Calculated properties

ZrPdCoO6 (P312, #149) / r²SCAN / magnetic moment 0.0 μB/atom
Fe2NiCu (P4/mmm), (001) surface / r²SCAN / surface formation energy 2.3 J/m²
MnPt2 (I4/mmm) / r²SCAN / formation energy -0.5 eV per atom
TiHfC (P4/mmm, #123) / r²SCAN / elastic shear modulus 127 GPa / Young's modulus E 310 GPa
AlAg2F6 (Pnnn, #48) / r²SCAN / calculated density 4.83 g/cm³ / cohesive energy E_c 4.00 eV per atom
BiCrVTi5 (P4/mmm, #123) / PBEsol+DMFT at 600 K with a fixed double counting, paramagnetic / band gap of the paramagnetic state from DMFT 0.0 eV / DMFT instantaneous local magnetic moment 4.1 μB / long-time local moment from DMFT 3.93 μB
CrC3O6 (R-3c, #167) / r2SCAN+U+rVV10 / magnetic moment 0.0 μB/atom
Bi2Sn3 (R-3m, #166) / r2SCAN+rVV10 / cell volume per atom 36 Å3/atom
ZrCaSe3 (C2/m, #12) / r²SCAN / calculated density 4.30 g/cm³ / ΔE vs. competing phases 36 meV per atom / cohesive energy E_c 4.91 eV per atom
Rb8C2I3Br3 (R-3m, #166) / diffusion Monte Carlo on cohesion (with LDA's fixed nodes, against r2SCAN) / DMC correction to E_coh 0.09 eV per atom
WMgNa4O6 (C2, #5), (11-1) facet / r2SCAN+rVV10 / surface formation energy 1.1 J/m²
VTiTbN4 (P4_122, #91) / r²SCAN / cell volume per atom 12 Å3/atom